First-principles data

| formula | space group | case | theory | calculated band gap [eV] | experiment |
|---|---|---|---|---|---|
| GeSc2Se2Te2 | R-3m | under an applied pressure of 2 GPa | DFT-LDA | 0.0 | - |
| VFeC | P3m1 | under uniaxial strain of +1.6% in the [0001] direction | DFT (PBEsol) | 0.0 | - |
| ordered Ga0.4Al0.6Sb | I-4m2 | under an applied pressure of 6 GPa | PBE0 | 2.0 | - |
| Al2B2N3P | P-6m2 | - | HSE06 hybrid DFT | 0.9 | - |
| CsKPtF6 | F-43m | under uniaxial strain of +2% in the [111] direction | PW91 | 2.8 | - |
| ordered In0.5Al0.5N | P3m1 | under uniaxial strain of +3% in the [0001] direction | DFT-LDA | 0.5 | In0.5Al0.5N (alloy, wurtzite, P63mc): optical gap = 2.56 eV (film, sputtered on sapphire, degenerate n-type 10^20-10^21 cm-3, Burstein-Moss shifted) |
| cubic BaSnO3 | - | under uniaxial strain of -1.5% in the [110] direction | PBE+rVV10L | 0.5 | unstrained BaSnO3 (perovskite, Pm-3m): band gap = 3.2 eV |
| alpha-quartz SiO2 | - | - | HSE06@PBE | 7.7 | band gap = 9.0 eV (quartz, approximate) |